Calculated properties

Co6AlSi (space group P4/mmm), (112) surface
functional: DFT-r2SCAN
E_vac − EF: 4.9 eV

InMg3Rh (space group Cmcm), (130) face
functional: DFT-r2SCAN
E_vac − EF: 3.8 eV

YZrRu2 (space group P4/mmm), (102) surface
functional: DFT-r2SCAN
E_vac − EF: 3.9 eV

BaIn2Pd3 (space group P6/mmm), (30-31) face
functional: DFT-r2SCAN
E_vac − EF: 3.4 eV

Co3Fe2Si (space group P-3m1), (10-10) face
functional: DFT-r2SCAN
E_vac − EF: 4.7 eV

Al2Si4W3 (space group C2), (201) face
functional: DFT-r2SCAN
E_vac − EF: 4.5 eV

NiPd2Te2 (space group Ibam), (010) surface, no spin
functional: DFT-r2SCAN
E_vac − EF: 4.6 eV

dicobalt germanide (space group Pnma), (013) face
functional: DFT-r2SCAN
E_vac − EF: 4.7 eV

IrNi2Sc3 (space group P-3m1), (0001) face
functional: r2SCAN+rVV10
E_vac − EF: 3.4 eV

CO3Ti3 (space group P21/m), (001) face
functional: DFT-r2SCAN
E_vac − EF: 3.6 eV

BRh3 (space group Cmcm), (010) face
functional: DFT-r2SCAN
E_vac − EF: 4.9 eV

Bi2CNb2 (space group R-3m), (0001) face
functional: r2SCAN+D4
E_vac − EF: 4.1 eV